Computed values

Pt(111)/w-Al₀.₆₇Sc₀.₃₃N(0001)/Pt(111) capacitor in short circuit, 8 cation planes thick, ordered alloy with zigzag chains of the rarer cation, fcc Pt strained to fit the film, abrupt single-domain model, with Sc in place of all the outermost cations at its top interface, polarized toward the top interface by TASK on r2SCAN+rVV10 geometries (remark: not checked against measurements) → electric field across the film thickness (negative when opposing the polarisation) 6.7 MV/cm
shorted metal-ferroelectric-metal structure of Pca2_1 Hf₀.₅Zr₀.₅O₂(001) with W(110) as top and bottom electrodes, 8 cation planes thick, ordered alloy, bcc W strained to fit the film, single domain, polarization counted from cubic fluorite, with Ge in place of all the outermost cations at its top interface, polarized away from the top interface by RPBE on r2SCAN+rVV10 geometries (remark: not checked against measurements; an interface reacted) → electric field across the film thickness (negative when opposing the polarisation) -3.5 MV/cm
shorted metal-ferroelectric-metal structure of Pca2_1 ZrO₂(111) with Ru(0001) as top and bottom electrodes, 6 cation planes thick, hcp Ru strained to fit the film, abrupt single-domain model, polarization counted from cubic fluorite, with 1/2 O removed for each outermost cation at its top interface, polarized toward the top interface by r2SCAN+rVV10 (remark: not checked against measurements) → electric field across the film thickness (negative when opposing the polarisation) -0.9 MV/cm
a shorted capacitor of wurtzite ZnO (0001) between IrAl(110) electrodes, 8 cation planes thick, CsCl-type IrAl strained to fit the film, abrupt single-domain model by r2SCAN+rVV10 (remark: not checked against measurements; the electrode is strained by up to 6.5%; an electrode reconstructed; a band edge is near the Fermi level in r2SCAN+rVV10, so carriers may spill into the film) → electric field across the film thickness (negative when opposing the polarisation) 2.1 MV/cm
Pca2_1 Hf₀.₅Zr₀.₅O₂(001) ferroelectric capacitor with Si-terminated CoSi₂(001) electrodes under short-circuit boundary conditions, ordered-alloy film of 10 cation layers, fluorite-structure CoSi₂ strained to the film lattice, monodomain with sharp interfaces, polarization relative to the cubic fluorite phase by RPBE on r2SCAN+rVV10 geometries (remark: not checked against measurements; the electrode is strained by up to 5.1%) → electric field across the film thickness (negative when opposing the polarisation) 0.1 MV/cm
(001)-oriented tetragonal P4mm PbTiO₃ sandwiched between SrO-terminated SrRuO₃(001) (bottom) and Ir(001) (top), with the electrodes shorted, 17 cation planes, TiO₂-terminated, cubic perovskite SrRuO₃ and fcc Ir electrodes strained to the film, abrupt single-domain model, P down after spontaneous switching from P up by r2SCAN+rVV10 (remark: not checked against measurements; carriers spilled into the film in r2SCAN+rVV10, so barriers and fields reflect a pinned band edge, not the interface) → electric field across the film thickness (negative when opposing the polarisation) -2.5 MV/cm
hexagonal wurtzite Al₀.₆₇Sc₀.₃₃N(0001) slab between the Ti-terminated (111) surfaces of two TiN electrodes shorted together, 8 ML (cation planes), minority cation in zigzag chains, rocksalt TiN strained in-plane to the film, sharp interfaces, single domain, interfacial metal layer of the top electrode replaced by Pt, P pointing away from the top interface by r2SCAN+rVV10 (remark: not checked against measurements; the electrode is strained by up to 5.6%; an electrode reconstructed) → electric field across the film thickness (negative when opposing the polarisation) 0.2 MV/cm
hexagonal wurtzite Ga₀.₆₇Sc₀.₃₃N(0001) slab between the Ti-terminated (111) surfaces of two TiC electrodes shorted together, thickness: 8 cation planes, alloy ordering: zigzag chains of the minority cation, electrodes: B1 TiC strained to the film, domain state: single by RPBE on r2SCAN+rVV10 geometries (remark: not checked against measurements; the electrode is strained by up to 6.3%; an interface reacted; rough, as the potential in the film isn't linear) → electric field across the film thickness (negative when opposing the polarisation) -2.6 MV/cm
P4mm PbTiO₃(001) slab between two RuO₂-terminated SrRuO₃(001) electrodes held at the same potential, 17 cation planes thick, ending in PbO, cubic perovskite SrRuO3 strained to fit the film, abrupt single-domain model, with La in place of all the outermost cations at its top interface, polarized away from the top interface, reached by spontaneous reversal from the opposite polarity by LDA on r2SCAN+rVV10 geometries (remark: not checked against measurements; sensitive to spin; carriers spilled into the film in r2SCAN+rVV10, so barriers and fields reflect a pinned band edge, not the interface) → electric field across the film thickness (negative when opposing the polarisation) -1.8 MV/cm
shorted metal-ferroelectric-metal structure of Pca2_1 Hf₀.₅Zr₀.₅O₂(001) with Mo(110) as top and bottom electrodes, 8 cation planes thick, ordered alloy, bcc Mo strained to fit the film, abrupt single-domain model, polarization counted from cubic fluorite, with 1/2 O removed and 1/2 F added for each outermost cation at its top interface, polarized toward the top interface by PBEsol on r2SCAN+rVV10 geometries (remark: not checked against measurements) → electric field across the film thickness (negative when opposing the polarisation) 0.3 MV/cm
shorted Rh(110)/t-HfO₂(100) (P42/nmc)/Rh(110) capacitor, 8 cation planes, film clamped to the polar phase's lattice, pseudocubic indices, fourfold axis in-plane along the polar phase's long axis, fcc Rh strained to the film, abrupt single-domain model by TASK on r2SCAN+rVV10 geometries (remark: not checked against measurements) → magnitude of the film's internal electric field along the surface normal 1.0 MV/cm
shorted metal-ferroelectric-metal structure of Pca2_1 Hf₀.₅Zr₀.₅O₂(001) with Pd(111) as top and bottom electrodes, 8 cation layers thick, ordered alloy, fcc Pd strained to match the film, abrupt interfaces, single domain, polarization relative to cubic fluorite by r2SCAN+rVV10 (remark: not checked against measurements; the electrode is strained by up to 5.4%) → electric field across the film thickness (negative when opposing the polarisation) 3.7 MV/cm
a shorted capacitor of tetragonal (P4mm) PbZr0.5Ti0.5O3 (001) between Au(001) electrodes, 17 cation planes thick, ending in PbO, ordered alloy, fcc Au strained to fit the film, abrupt single-domain model by LDA on r2SCAN+rVV10 geometries (remark: not checked against measurements) → electric field across the film thickness (negative when opposing the polarisation) -3.3 MV/cm
MFM capacitor at V = 0 (film: Pca21 HfO₂ (001), both electrodes: TiN (111) with Ti termination), 8 cation planes thick, rock-salt TiN strained to fit the film, abrupt single-domain model, polarization counted from cubic fluorite, with 1/2 O added and 1/2 H added for each outermost cation at its top interface, polarized away from the top interface by TASK on r2SCAN+rVV10 geometries (remark: not checked against measurements) → electric field across the film thickness (negative when opposing the polarisation) 0.7 MV/cm
shorted metal-ferroelectric-metal structure of Pca2_1 Hf₀.₅Zr₀.₅O₂(001) with Pt(111) as top and bottom electrodes, 8 cation layers thick, ordered alloy, fcc Pt strained to match the film, abrupt interfaces, single domain, polarization relative to cubic fluorite by RPBE on r2SCAN+rVV10 geometries (remark: not checked against measurements; the electrode is strained by up to 5.7%; an electrode reconstructed) → electric field across the film thickness (negative when opposing the polarisation) 2.3 MV/cm
a shorted capacitor of polar (Pca21) Hf0.5Zr0.5O2 (001) between RuAl(110) electrodes, 8 cation planes thick, ordered alloy, CsCl-type RuAl strained to fit the film, abrupt single-domain model, polarization counted from cubic fluorite, with 1/2 O removed and 1/2 N added for each outermost cation at its top interface, polarized toward the top interface by LDA on r2SCAN+rVV10 geometries (remark: not checked against measurements) → electric field across the film thickness (negative when opposing the polarisation) 0.2 MV/cm
shorted metal-ferroelectric-metal structure of Pca2_1 HfO₂(001) with Nb(110) as top and bottom electrodes, 8-cation-layer film, bcc-Nb strained to the film lattice, abrupt monodomain model, polarization referenced to the cubic fluorite phase by LDA on r2SCAN+rVV10 geometries (remark: not checked against measurements) → electric field across the film thickness (negative when opposing the polarisation) 2.7 MV/cm
Pt(001)/P4mm-BaTiO₃(001)/Pt(001) junction in short circuit, 17 cation planes, BaO-terminated, fcc Pt strained to the film, abrupt single-domain model, Pb in place of all the outermost cations at the top interface, polarized toward the top interface by RPBE on r2SCAN+rVV10 geometries (remark: not checked against measurements) → electric field across the film thickness (negative when opposing the polarisation) -0.3 MV/cm
Au(001)/P4mm-PbTiO₃(001)/Au(001) junction in short circuit, 17 cation planes thick, PbO-terminated, fcc Au electrodes strained to the film, abrupt single-domain model by TASK on r2SCAN+rVV10 geometries (remark: not checked against measurements; the electrode is strained by up to 5.7%) → electric field across the film thickness (negative when opposing the polarisation) -4.3 MV/cm
shorted capacitor of wurtzite Al0.67Sc0.33N (0001) on Ti-ended TiN(111) and under W(110), 8 cation planes thick, ordered alloy with zigzag chains of the rarer cation, rock-salt TiN and bcc W strained to fit the film, abrupt single-domain model, polarized toward the top interface by RPBE on r2SCAN+rVV10 geometries (remark: not checked against measurements; the bottom electrode is strained by up to 5.6%) → electric field across the film thickness (negative when opposing the polarisation) 4.3 MV/cm
polar o-phase (Pca21) HfO₂ (111) layer between two grounded Au (111) contacts, 6 cation layers thick, fcc Au strained to match the film, abrupt interfaces, single domain, polarization referenced to cubic fluorite by LDA on r2SCAN+rVV10 geometries (remark: not checked against measurements; the electrode is strained by up to 7.7%; an electrode reconstructed) → electric field across the film thickness (negative when opposing the polarisation) -3.5 MV/cm
a shorted capacitor of wurtzite Al0.67Sc0.33N (0001) on Pt(111) and under Ti(0001), 8 cation planes thick, ordered alloy with zigzag chains of the rarer cation, fcc Pt and hcp Ti strained to fit the film, single domain, polarized toward the top interface by RPBE on r2SCAN+rVV10 geometries (remark: not checked against measurements; an electrode reconstructed; an interface reacted) → electric field across the film thickness (negative when opposing the polarisation) -3.3 MV/cm
a shorted capacitor of polar (Pca21) Hf0.5Zr0.5O2 (001) between Ti-ended TiN(111) electrodes, 8 cation planes thick, ordered alloy, rock-salt TiN strained to fit the film, abrupt single-domain model, polarization counted from cubic fluorite, with 1/2 O added for each outermost cation at its top interface, polarized away from the top interface by r2SCAN+rVV10 (remark: not checked against measurements; the film became distorted at an interface) → electric field across the film thickness (negative when opposing the polarisation) -2.1 MV/cm
a shorted capacitor of wurtzite Al0.67Sc0.33N (0001) on W(110) and under Al(111), 8 cation planes thick, ordered alloy with zigzag chains of the rarer cation, bcc W and fcc Al strained to fit the film, abrupt single-domain model, polarized toward the top interface by TASK on r2SCAN+rVV10 geometries (remark: not checked against measurements) → electric field across the film thickness (negative when opposing the polarisation) 1.6 MV/cm
a shorted capacitor of polar (Pca21) ZrO2 (001) between W(110) electrodes, 8 cation planes thick, bcc W strained to fit the film, abrupt single-domain model, polarization counted from cubic fluorite, with 1/2 O removed and 1/2 F added for each outermost cation at its top interface, polarized toward the top interface by RPBE on r2SCAN+rVV10 geometries (remark: not checked against measurements) → electric field across the film thickness (negative when opposing the polarisation) -0.1 MV/cm
shorted MIM structure with rhodium-terminated RhAl(001) plates and a (001)-oriented P4mm BaTiO₃ insulator, monodomain ferroelectric of 17 cation planes with BaO terminations, CsCl-type RhAl epitaxially strained to it, atomically sharp interfaces by self-consistent HSE06 on r2SCAN+rVV10 geometries (remark: not checked against measurements; the electrode is strained by up to 5.7%; a hybrid is unreliable in the metal) → electric field across the film thickness (negative when opposing the polarisation) -0.2 MV/cm
a shorted capacitor of wurtzite Al0.67Sc0.33N (0001) between Mo(110) electrodes, 8 cation planes thick, ordered alloy with zigzag chains of the rarer cation, bcc Mo strained to fit the film, single domain, with Ga in place of all the outermost cations at its top interface, polarized away from the top interface by LDA on r2SCAN+rVV10 geometries (remark: not checked against measurements; an interface reacted) → electric field across the film thickness (negative when opposing the polarisation) 4.4 MV/cm
shorted metal-ferroelectric-metal structure of Pca2_1 HfO₂(001) with W(110) as top and bottom electrodes, 8 cation planes thick, bcc W strained to fit the film, abrupt single-domain model, polarization counted from cubic fluorite, with 1 O added for each outermost cation at its top interface, polarized toward the top interface by RPBE on r2SCAN+rVV10 geometries (remark: not checked against measurements) → electric field across the film thickness (negative when opposing the polarisation) 0.1 MV/cm
shorted metal-ferroelectric-metal structure of Pca2_1 Hf₀.₅Zr₀.₅O₂(001) with Ni(111) as top and bottom electrodes, 8 cation layers thick, ordered alloy, fcc Ni strained to match the film, abrupt interfaces, single domain, polarization relative to cubic fluorite by RPBE on r2SCAN+rVV10 geometries (remark: not checked against measurements) → electric field across the film thickness (negative when opposing the polarisation) 3.9 MV/cm
a shorted capacitor of polar (Pca21) HfO2 (001) between Pt(111) electrodes, 8 cation planes thick, fcc Pt strained to fit the film, abrupt single-domain model, polarization counted from cubic fluorite by TASK on r2SCAN+rVV10 geometries (remark: not checked against measurements; the electrode is strained by up to 6.2%; an electrode reconstructed) → electric field across the film thickness (negative when opposing the polarisation) 3.3 MV/cm
a shorted capacitor of tetragonal (P4mm) KNbO3 (001) between V(001) electrodes, 17 cation planes thick, ending in KO, bcc V strained to fit the film, started as one domain, polarity named as it started by PBEsol on r2SCAN+rVV10 geometries (remark: not checked against measurements; the electrode is strained by up to 5.8%; the film split into two opposed domains, so its polarization and field are only means; sensitive to the k-mesh; carriers spilled into the film in r2SCAN+rVV10, so barriers and fields reflect a pinned band edge, not the interface; rough, as the potential in the film isn't linear) → electric field across the film thickness (negative when opposing the polarisation) 0.0 MV/cm
shorted metal-ferroelectric-metal structure of Pca2_1 HfO₂(001) with Ru(0001) as top and bottom electrodes, 8-cation-layer monodomain film, sharp interfaces, hcp Ru electrodes strained to the film lattice, P referenced to cubic fluorite by RPBE on r2SCAN+rVV10 geometries (remark: not checked against measurements; the electrode is strained by up to 6.4%) → electric field across the film thickness (negative when opposing the polarisation) 2.7 MV/cm